Simulation summary

| Compound | Space group | Case | Functional | Remark | Formation energy [eV] |
|---|---|---|---|---|---|
| Sc₃Cu₂Zn | P3̄m1 | V_Zn⁰, 36-atom supercell, elemental reference states | SevenNet-0 (machine-learned potential) | - | 1.13 |
| elemental iodine | P2/c | Iᵢ⁰, 32-atom supercell, elemental reference states | LDA | doubtful: it includes the strain energy of another functional's geometry | 0.97 |
| Ba₂LiOsO₆ | Fm3̄m | V_Ba⁰, 40-atom supercell, elemental reference states | AM05 | doubtful: it includes the strain energy of another functional's geometry | 6.35 |
| ordered W₀.₅Mo₀.₅Si | P4mm | V_Mo⁰, 32-atom supercell, elemental reference states | r2SCAN+SOC | doubtful: it includes the strain energy of another functional's geometry | 3.75 |
| ordered GeS₀.₃₇₅Te₀.₆₂₅ | Cm | S_Ge⁰ (site 3 of 5), 32-atom supercell, elemental reference states | PBEsol | - | 1.17 |
| In₅AlNP₅ | Cm | V_In⁰ (site 1 of 5), 24-atom supercell, elemental reference states | r2SCAN | - | 4.40 |
| ScVPd₁₄ | P4/mmm | v_Pd⁰ (site 2 of 5), 32-atom supercell, elemental reference states | r2SCAN | - | 1.03 |
| lithium tetraiodogallate | I4̄ | V_Ga⁰, 48-atom supercell, elemental reference states | PET-OMat-S (machine-learned potential) | - | 3.52 |
| K₈Na₃Tl₁₃ | R3̄m | Na_Tl⁰ (next to 5 K, 1 Na and 6 Tl), 24-atom supercell, elemental reference states | r2SCAN | - | 0.70 |
| ordered BaGa₁.₅Al₀.₅ | Fmmm | Baᵢ⁰, 24-atom supercell, elemental reference states | r2SCAN | - | 1.86 |
| Nb₂IrSi₂ | C2/m | Hᵢ⁰, 30-atom supercell, elemental reference states | SG4 | doubtful: it includes the strain energy of another functional's geometry | -0.05 |
| ordered Ba₀.₇₅Ca₀.₂₅Te | P2/c | Baᵢ⁰, 32-atom supercell, elemental reference states | PBEsol | - | 1.31 |
| TiMoAuAl | Pmmm | Heᵢ⁰, 32-atom supercell, elemental reference states | BEEF-vdW | doubtful: it includes the strain energy of another functional's geometry | 4.64 |
| YSc₄AlN₆ | Pm | V_N⁰ (next to 1 Al and 5 Sc), 24-atom supercell, elemental reference states | PBEsol | - | 3.37 |
| SrPtCuAs₂ | P4/nmm | Asᵢ⁰, 30-atom supercell, elemental reference states | HSE06 | doubtful: it includes the strain energy of another functional's geometry | 2.25 |
| TaRu₂RhAl₂ | P4mm | V_Al⁰ (next to 5 Al, 4 Rh, 4 Ru and 1 Ta), 48-atom supercell, elemental reference states | PET-MAD-S 1.6 (machine-learned potential) | - | 3.78 |